Calculated properties

DFT (r2SCAN) predicts that Mg5Pt4Ge (P4/mmm) has an average Bader volume of Mg of 5.3 Å3, an average Bader volume of Pt of 26.8 Å3 and an average Bader volume of Ge of 26.9 Å3.

DFT (r2SCAN) gives Pd5TlP (P4/mmm) an average Bader volume of Pd of 16.2 Å3, an average Bader volume of Tl of 17.6 Å3 and an average Bader volume of P of 12.5 Å3.

DFT (r2SCAN) predicts that HgCrTeO6 (C2/c) has an average Bader volume of Hg of 19.7 Å3, an average Bader volume of Cr of 6.9 Å3, an average Bader volume of Te of 8.7 Å3 and an average Bader volume of O of 13.6 Å3.

DFT (r2SCAN) gives Mg3TiPd12 (P4/mmm) an average Bader volume of Mg of 5.4 Å3, an average Bader volume of Ti of 9.5 Å3 and an average Bader volume of Pd of 18.0 Å3.

DFT (r2SCAN) gives PbZr3O4F6 (Fm-3m) an average Bader volume of Pb of 19.6 Å3, an average Bader volume of Zr of 9.5 Å3, an average Bader volume of O of 11.4 Å3 and an average Bader volume of F of 11.7 Å3.

r2SCAN+rVV10 gives SeF (P1) an average Bader volume of Se of 25.0 Å3 and an average Bader volume of F of 15.5 Å3.

r2SCAN+U gives Li6NiF8 (Fm-3m) an average Bader volume of Li of 2.9 Å3, an average Bader volume of Ni of 8.1 Å3 and an average Bader volume of F of 13.6 Å3.

r2SCAN+rVV10 gives Na2SnGeBr6 (R3) an average Bader volume of Na of 9.6 Å3, an average Bader volume of Sn of 25.7 Å3, an average Bader volume of Ge of 20.0 Å3 and an average Bader volume of Br of 41.1 Å3.

r2SCAN+rVV10 gives TiTeO3F2 (P21/m) an average Bader volume of Ti of 6.7 Å3, an average Bader volume of Te of 16.9 Å3, an average Bader volume of O of 14.4 Å3 and an average Bader volume of F of 14.4 Å3.

DFT (r2SCAN) predicts that LaYO2Se (P21/m) has an average Bader volume of La of 20.2 Å3, an average Bader volume of Y of 14.2 Å3, an average Bader volume of O of 14.3 Å3 and an average Bader volume of Se of 38.8 Å3.

r2SCAN+rVV10 predicts that Sr11P10 (Immm) has an average Bader volume of Sr of 19.8 Å3 and an average Bader volume of P of 33.6 Å3.

DFT (r2SCAN) gives Ti5NbSn2 (I4/mmm) an average Bader volume of Ti of 13.8 Å3, an average Bader volume of Nb of 23.3 Å3 and an average Bader volume of Sn of 26.4 Å3.

DFT (r2SCAN) predicts that CrZnAl2 (P4/mmm) has an average Bader volume of Cr of 14.3 Å3, an average Bader volume of Zn of 16.9 Å3 and an average Bader volume of Al of 13.3 Å3.

DFT (r2SCAN) predicts that Ca6Al2N (I4/mmm) has an average Bader volume of Ca of 17.1 Å3, an average Bader volume of Al of 57.9 Å3 and an average Bader volume of N of 19.1 Å3.

DFT (r2SCAN) predicts that Ca2AuSn (P4/mmm) has an average Bader volume of Ca of 14.5 Å3, an average Bader volume of Au of 35.3 Å3 and an average Bader volume of Sn of 39.5 Å3.

DFT (r2SCAN) gives SrMg2PtZn (I4mm) an average Bader volume of Sr of 20.0 Å3, an average Bader volume of Mg of 8.7 Å3, an average Bader volume of Pt of 42.5 Å3 and an average Bader volume of Zn of 34.5 Å3.

r2SCAN+rVV10 predicts that AgI2 (P-1) has an average Bader volume of Ag of 22.6 Å3 and an average Bader volume of I of 41.6 Å3.

r2SCAN+rVV10 gives C8H18Cu2I2N2 (P21/c) an average Bader volume of N of 8.4 Å3, an average Bader volume of H of 6.7 Å3, an average Bader volume of Cu of 16.5 Å3, an average Bader volume of C of 8.0 Å3 and an average Bader volume of I of 50.3 Å3.

r2SCAN+rVV10 predicts that Rb2Te3 (Pnma) has an average Bader volume of Rb of 30.0 Å3 and an average Bader volume of Te of 46.6 Å3.

r2SCAN+rVV10 gives PtAgBi6 (R-3) an average Bader volume of Pt of 24.4 Å3, an average Bader volume of Ag of 22.8 Å3 and an average Bader volume of Bi of 29.9 Å3.

DFT (r2SCAN) predicts that Y2O2S (P63/mmc) has an average Bader volume of Y of 13.0 Å3, an average Bader volume of O of 14.6 Å3 and an average Bader volume of S of 27.4 Å3.

r2SCAN+rVV10 predicts that Ta2PtSe4S2 (C2/m) has an average Bader volume of Pt of 19.8 Å3, an average Bader volume of Ta of 12.6 Å3, an average Bader volume of Se of 25.2 Å3 and an average Bader volume of S of 22.7 Å3.

DFT (r2SCAN) predicts that AcPdTaO6 (P-31c) has an average Bader volume of Pd of 11.0 Å3, an average Bader volume of Ac of 22.6 Å3, an average Bader volume of Ta of 9.0 Å3 and an average Bader volume of O of 14.5 Å3.

r2SCAN+U predicts that CeAgP4O12 (P21/c) has an average Bader volume of Ag of 19.9 Å3, an average Bader volume of Ce of 17.4 Å3, an average Bader volume of P of 2.8 Å3 and an average Bader volume of O of 15.6 Å3.